Calculated properties

r²SCAN predicts that Zr3SnO8 (Cmmm) has a D_calc of 5.67 g/cm^3, an energy relative to the most stable decomposition products of 66 meV/atom and an E_coh per atom of 6.77 eV atom⁻¹. r²SCAN gives hexagonal GdHg2 (P6/mmm) a largest atomic magnetic moment of 7.32 μ_B, a μ_0M of 1.22 T, a magnitude of the spin polarization at the Fermi level of 26 % and an energy change from FM to the most stable non-FM ordering of 5 meV per magnetic atom. the study of a defect (r2SCAN, against HSE06's band edges) predicts that gold at the cadmium position in β-CdP2 (P43212) has a defect formation energy at mid-gap under the most favorable growth conditions of 0.46 eV. QSGW predicts that Hg2Cd3TeSe4 (Imm2) has a calculated bandgap of 1.01 eV. r2SCAN+rVV10 gives monoclinic Mn2NbS6 (C2/m) an exfoliation energy normalised by in-plane area of 21.5 meV/Å^2. PBEsol predicts that a dilute Ge solute in Hf5BN4 (I4/m) has a heat of solution of germanium on the nitrogen sublattice of 2.17 eV, a heat of solution of germanium on the nitrogen sublattice at the solubility limit of 3.90 eV and a volume change per Ge atom substituting for N of 14.9 Å³. r2SCAN+rVV10 gives orthorhombic BaIrAs2(001) (Cmcm) a surface energy γ of 0.88 J/m². r2SCAN+rVV10 gives hexagonal CdMoN2(10-15) (P63mc) a surface energy γ of 1.58 J/m².